trigonal C₅Na₂Zr₆ [P3̄m1], (0001) facet by r2SCAN+rVV10 → work function φ 3.23 eV